monoclinic hafnium oxide, pair made of Lu on the Hf site and a missing O atom (Lu<sub>Hf</sub>–v<sub>O</sub>), charge state -1, at the O site coordinated by 4 Hf at 2.14–2.25 Å / r2SCAN (remark: the vacancy's electrons may be shared out unevenly) / q<sub>Bader</sub>(O) for one atom 2.9 Å from the defect center: -1.37 e / q<sub>Bader</sub>(Hf) for one atom 3.0 Å from the defect center: 2.44 e / q<sub>Bader</sub>(O) for one atom 3.1 Å from the defect center: -1.31 e / mean Bader charge per atom for 2 O atoms lying 3.2 Å from the defect center: -1.30 e / net Bader charge of one oxygen atom located 3.3 Å from the center of the defect, for the lower-valued of 2 kinds of site there: -1.38 e / average Bader charge of 2 O atoms 3.3 Å from the defect center (higher-valued of 2 types at that distance): -1.31 e
clean Ge(100)-p(2×2) with buckled dimers, O atom (bonded to H and C) of intact adsorbed EtCOOH, adsorbate coverage of 0.78 per nm² / r2SCAN on r2SCAN+rVV10 geometries (remark: less sure, as electrons probably drifted into a level that the hole pulls down) / Bader atomic charge q(O) in the core-hole final state, hole charge counted: -0.75 e / adsorbate's uptake of Bader electrons in response to core ionisation (overstates the charge transfer): 0.41